DFT results

Ir in Fm-3m, Cl-O pair (Cl off-centre on a vacant Ir site and O off-centre on a vacant Ir site), 108-site supercell by RPBE on rescaled r²SCAN geometries (remark: the same calculation in r2SCAN missed its lab check on indium's pairs in Cu and Ag; may include binding to the vacancies beside the guests; the two sharing one site, which wasn't tried, may be lower; the interaction reaches far, so further shells and periodic images may matter) -> maximum binding energy among the configurations examined (attraction positive) 1.717 eV
Mo in Im3̄m, No. 229, defect pair of titanium and off-center fluorine, each replacing one molybdenum atom,, 108-site cell, d_pair = 3.38 Å, site-to-site distance 2.73 Å, no host neighbors in common, CN(F–Mo) = 5 by RPBE on rescaled r²SCAN geometries (remark: the same calculation in r2SCAN missed its lab check on indium's pairs in Cu and Ag; may include binding to the vacancy beside F) -> E_b (positive if bound) -0.168 eV